First-principles data

Within r2SCAN, a neutral vacancy on the Si sublattice in Ba₂SiSe₅ (#8) (32-atom cell) (remark: doubtful: the cell, or its vacuum, may be too small for this result) is found to have a calculated largest energy gap near the Fermi level of 0.832 eV and a calculated energy gap between occupied and unoccupied states of 0.832 eV.
Within PBEsol, Pt₆Cu₅Al (#65) is found to have a volume per atom of 13 Å³/atom.
A neutral vacancy on the Ir sublattice in ScZrIrAg (#216) (32-atom cell) was studied in r2SCAN, where its mean outward NN displacement Δr around the defect equals 0.003 angstrom and its max. displacement of host atoms equals 0.021 angstrom.
Within r2SCAN, a Se substitutional on S (6-fold site) in BaHfS₃ (#65) (1 in 18) is found to have a cell parameter a of 6.953 angstrom, a lattice parameter b of 14.69 angstrom, a length of lattice vector c of 4.964 angstrom, an average distance from the impurity site to the 2 nearest atoms of 2.697 angstrom and a per-atom volume change ΔV/V0 of 1.109 %.
A thin film exposing the (101̄0) face of Nb₂IrAl₃ (about 9 Å thick (on the ordered crystal's own axes), with Ga for the outermost Al) was studied in HSE06, where its density of states N(E) averaged over approximately EF ± 0.2 eV equals 0.361 states/eV per atom.
A Zn substitutional on Bi (site 2 of 2) in Sr₂Bi₂O₅ (#11) (1 in 8) was studied in optB88-vdW, where its calculated largest energy gap near the Fermi level equals 2.388 eV and its calculated energy gap between occupied and unoccupied states equals 0.128 eV.
Within PBEsol, a (101̄1)-oriented surface of Ni₂AuSn₂Sb₂ (#166) (11.0 Å film) is found to have a work function φ of 4.3 eV.
cubic Laves phase LaIr₂ was studied in r2SCAN, where its heat of formation equals -0.8 eV per atom.
Within r2SCAN+D3(BJ), Sc₃ZrO₆ (#11) is found to have a density of states N(E) averaged over approximately EF ± 0.4 eV of 0.093 states/eV per atom.
Within optB88-vdW, a (101̄0)-oriented surface of Ca₂Pd₆Sb₃ (#189) (6.6 Å film) (remark: doubtful: it includes the strain energy of another functional's geometry) is found to have a surface formation energy of 0.9 J m-2.
Cr substituting for Ti in corundum-type Ti2O3 (R-3c) (25% Cr) was studied in LDA, where its density of states N(E) averaged over approximately EF ± 0.4 eV equals 0.757 states/eV per atom, its M_tot per cell equals 0.000 μ_B and its max. atomic spin moment ms equals 0.000 μ_B.
Within PBEsol, Ni substituting for Pt in fluorite-type PtSn2 (Fm-3m) (1 in 8) is found to have a density of states N(E) averaged over approximately EF ± 0.4 eV of 0.372 states/eV per atom.
Na2Ga2GeSe6 (Fdd2) was studied in r2SCAN, where its cell parameter a equals 13.23 angstrom, its lattice parameter b equals 23.86 angstrom and its length of lattice vector c equals 7.638 angstrom.
Within HSE12s, a (100)-oriented surface of trirutile NiTa₂O₆ (9.5 Å film) is found to have a max. atomic spin moment ms of 1.801 μ_B.
An In substitutional on Zn in chalcopyrite ZnSnAs₂ (1 in 8) was studied in HSE06, where its calculated largest energy gap near the Fermi level equals 0.474 eV and its calculated energy gap between occupied and unoccupied states equals 0.000 eV. In experiments on undoped ZnSnAs2 (chalcopyrite, I-42d), the band gap is 0.73 eV (300 K).
Within HSE06, a neutral vacancy on the Ga sublattice in ordered Sc₀.₅Ga₀.₅N (#12) (32-atom cell) is found to have a calculated largest energy gap near the Fermi level of 2.460 eV and a calculated energy gap between occupied and unoccupied states of 0.000 eV.
Ag substituting for Pt (site 2 of 4) in Ti2Pt9Pd (P4/mmm) (1 in 18) was studied in SCAN+rVV10, where its density of states N(E) averaged over approximately EF ± 0.4 eV equals 0.643 states/eV per atom.
Within MS1, RbK2P (Fm-3m) (remark: doubtful: it includes the strain energy of another functional's geometry) is found to have a heat of formation of -0.2 eV per atom.
Sn substituting for Ga in Ta2GaC MAX phase (P63/mmc) (1 in 8) was studied in optB88-vdW, where its density of states N(E) averaged over approximately EF ± 0.4 eV equals 0.381 states/eV per atom.
Within r2SCAN, the neutral F interstitial in CaBi₂RuO₆ (#146) (30-atom cell, from the pure elements) is found to have a defect formation energy of -2.6 eV.
A Si substitutional on Al in In₃AlAs₂Sb₂ (#5) (1 in 5) was studied in HSE06 (remark: doubtful), where its substitution energy E_sub equals 1.5 eV.
The (110) surface of SrSb2 (P21/m) (9.5 Å film) was studied in PBEsol, where its density of states N(E) averaged over approximately EF ± 0.2 eV equals 0.498 states/eV per atom.
Within MACE-MPA-0 (machine-learned potential), a neutral vacancy on the Gd sublattice in GdSnO (#129) (24-atom cell, from the pure elements) is found to have a defect formation energy of 5.6 eV.
A (001)-oriented surface of ullmannite-type IrBiSe (12.6 Å film) was studied in PET-OMAD-S+D3(BJ) (machine-learned potential), where its surface formation energy equals 1.6 J m-2.
Zr₃Ge (#82) was studied in OFR2, where its density of states N(E) averaged over approximately EF ± 0.4 eV equals 0.985 states/eV per atom.
A Te substitutional on S (site 1 of 2) in SnS (#83) (1 in 16) was studied in LDA, where its calculated energy gap between occupied and unoccupied states equals 0.000 eV.
Within r2SCAN, a Pb substitutional on Ge (site 2 of 2) in SrCaRh₂Ge₂ (#99) (25% Pb) is found to have a density of states N(E) averaged over approximately EF ± 0.4 eV of 0.590 states/eV per atom.
Within PET-OMat-S (machine-learned potential), ordered CdS₀.₇₅Se₀.₂₅ (#8) is found to have a heat of formation of -0.6 eV per atom.
Bi substituting for Te (6-fold site) in K2Te3 (Pnma) (1 in 24) was studied in r2SCAN, where its M_tot per cell equals 1 μ_B and its max. atomic spin moment ms equals 0.328 μ_B.
Within r2SCAN, a (110)-oriented surface of Ti₄MoBi (#12) (12.9 Å film) is found to have a surface formation energy of 1.6 J m-2.
A (110)-oriented surface of LiNbOsSn (#216) (11.1 Å film) was studied in PBEsol, where its work function φ equals 4.2 eV.
Ti₆CuTeSe (#174) was studied in LDA (remark: doubtful: it includes the strain energy of another functional's geometry), where its heat of formation equals -0.5 eV per atom.